{"formula": "VNbO4", "sg": "P21", "case": "neutral Nb vacancy, 36-atom cell", "xc": "PBEsol", "mean outward shift of the defect site's first shell of neighbours [Å]": 0.154, "largest shift of a host atom [Å]": 0.259}
{"formula": "copper(I) iodide", "sg": "#156", "case": "Se dopant on an I site (site 3 of 6), 1 out of 18", "xc": "PBE+D3(BJ)", "theoretical widest gap near the Fermi level [eV]": 1.492, "theoretical gap between filled and empty levels [eV]": 0.000, "experiment": "undoped CuI (sphalerite, F-43m): band gap 2.95 eV (298 K, direct)"}
{"formula": "ZnNi2O4", "sg": "#227", "xc": "PBEsol", "density of states within about 0.4 eV of the Fermi level [states/eV per atom]": 0.553, "spin polarisation near the Fermi level [%]": 78.12, "largest spin moment on one atom [μB]": 0.748}
{"formula": "W2Ge3", "sg": "I4/mmm", "case": "neutral W vacancy, 25-atom cell", "xc": "PBEsol", "mean outward shift of the defect site's first shell of neighbours [Å]": -0.008, "largest shift of a host atom [Å]": 0.119}